DFT results

Q: What does DFT-HSE06 give for AlNbO4 (Pnc2)?
A: The cell volume per atom is 10.0 A^3/atom.

Task: estimate the r2SCAN+D4 result for Mg2C (Fm-3m) (+1.5% biaxial strain in the (001) plane).
Answer: cell volume per atom 13.6 A^3/atom